gallium(III) arsenide, -2% uniaxial strain along [001] / WC / strain-induced change in total energy 2.196 meV/atom / longitudinal stress in uniaxial tension (+) or compression (−) -1.495 GPa
Ti2Ta2NbCo5 (P4/mmm), -1.5% biaxial strain in the (110) plane / DFT (PBEsol) (remark: doubtful) / strain-induced change in total energy 4.029 meV/atom
Y3ScIn2N6 (Pmmm, orthorhombic), +2% biaxial strain in the (001) plane / DFT (PBEsol) / strain-induced change in total energy 11.77 meV/atom / average in-plane stress (tensile positive) 7.120 GPa
AgNbO3 (P4/mbm), -1% biaxial strain in the (001) plane / MACE-MPA-0 (machine-learned potential) / strain-induced change in total energy 2.396 meV/atom / average in-plane stress (tensile positive) -3.064 GPa
Fe2CoNi (P4/mmm), -1.5% uniaxial strain along [100] / PET-OMat-S (machine-learned potential) / strain-induced change in total energy 0.751 meV/atom / longitudinal stress in uniaxial tension (+) or compression (−) -1.181 GPa
Ga2Al4As3Sb3 (Cm, monoclinic), -1.5% biaxial strain in the (100) plane / PET-OMAD-S (machine-learned potential) / strain-induced change in total energy 3.090 meV/atom / average in-plane stress (tensile positive) -1.303 GPa
brookite titania, -0.8% biaxial strain in the (010) plane / DFT (PBE) / strain-induced change in total energy 1.271 meV/atom / average in-plane stress (tensile positive) -2.136 GPa
MnCo (P-6m2, hexagonal), +3% uniaxial strain along [0001] / PET-MAD-S 1.6 (machine-learned potential) / strain-induced change in total energy 11.76 meV/atom / longitudinal stress in uniaxial tension (+) or compression (−) 12.63 GPa
HgMnS2 (Cm, monoclinic), -2.4% biaxial strain in the (001) plane / MACE-MPA-0 (machine-learned potential) / strain-induced change in total energy 6.421 meV/atom / average in-plane stress (tensile positive) -1.725 GPa
CoNiAl2 (P4/mmm, tetragonal), -2.4% biaxial strain in the (110) plane / SevenNet-0 (machine-learned potential) / strain-induced change in total energy 5.168 meV/atom / average in-plane stress (tensile positive) -2.849 GPa
Bi2VAsO8 (I-4, tetragonal), -0.8% biaxial strain in the (110) plane / PET-OMat-S (machine-learned potential) / strain-induced change in total energy 0.989 meV/atom / average in-plane stress (tensile positive) -1.552 GPa
3C-silicon carbide (F-43m, cubic), +3% biaxial strain in the (110) plane, other dimensions held / PET-OMat-S (machine-learned potential) / strain-induced change in total energy 30.54 meV/atom / average in-plane stress (tensile positive) 14.55 GPa
Ca2Sn (Pnma), +2.25% shear strain between [010] and [100] / DFT (r2SCAN) / strain-induced change in total energy 1.455 meV/atom / shearing stress (τ) 0.638 GPa
InBNP (P3m1, trigonal), -1.6% biaxial strain in the (0001) plane / DFT (PBEsol) / strain-induced change in total energy 7.150 meV/atom / average in-plane stress (tensile positive) -5.233 GPa
LaLuSi2O7 (C2, monoclinic), +6.75% shear strain between [100] and [010] / DFT (PBE) / strain-induced change in total energy 8.059 meV/atom / shearing stress (τ) 2.781 GPa
SiO2 (Ima2), -2.4% biaxial strain in the (001) plane / Tersoff (force field) / strain-induced change in total energy 8.583 meV/atom / average in-plane stress (tensile positive) -3.053 GPa
CoPtNi2Si4 (Pm, monoclinic), +0.8% uniaxial strain along [100] / SevenNet-0 (machine-learned potential) / strain-induced change in total energy 0.229 meV/atom / longitudinal stress in uniaxial tension (+) or compression (−) 0.690 GPa
SrHF (F-43m), -1.5% biaxial strain in the (001) plane / PET-OMAD-S+D3(BJ) (machine-learned potential) / strain-induced change in total energy 2.265 meV/atom / average in-plane stress (tensile positive) -1.557 GPa
RbAuO2 (Cmcm, orthorhombic), +1.6% biaxial strain in the (001) plane / DFT (PBEsol) / strain-induced change in total energy 1.729 meV/atom / average in-plane stress (tensile positive) 0.859 GPa
LiSbSe2, sheet, -1% biaxial strain in its plane / revTPSS / strain-induced change in total energy 2.023 meV/atom / average in-plane stress (tensile positive) -1.629 N/m
CrTiSiN (R3m, rhombohedral), +2% biaxial strain in the (0001) plane, other dimensions held / MACE-MPA-0 (machine-learned potential) / strain-induced change in total energy 8.547 meV/atom / average in-plane stress (tensile positive) 5.810 GPa
rock salt lithium chloride, +3% biaxial strain in the (111) plane, other dimensions held / DFT (PBEsol) / strain-induced change in total energy 6.719 meV/atom / average in-plane stress (tensile positive) 2.272 GPa
RhCuAl2 (Fm-3m, cubic), +3.38% shear strain between [001] and [110] / MACE-MPA-0 (machine-learned potential) / strain-induced change in total energy 4.433 meV/atom / shearing stress (τ) 3.164 GPa
SO6I2 (C2/c), +2.25% shear strain between [010] and [100] / PBE+D3(BJ) / strain-induced change in total energy 1.035 meV/atom / shearing stress (τ) 0.887 GPa